{"formula": "WN", "sg": "Pm3̄m", "case": "Br bound to the N vacancy", "xc": "r²SCAN", "remark": "not checked against measurements; the lowest interstitial has a host atom off its site, which may take a high barrier to reach; in the undisturbed crystal it would dissolve less, bind to vacancies much more strongly and perhaps move faster; the small cell strains the interstitial, raising its energy; the small cell strains the trapped impurity, raising its energy", "log10 of the vacancy concentration per host atom required to trap 50% of the Br at 100 °C": -39.1, "log10 of the vacancy concentration per host atom required to trap 50% of the Br at 400 °C": -21.3, "log10 of the vacancy concentration per host atom required to trap 50% of the Br at 800 °C": -13.0}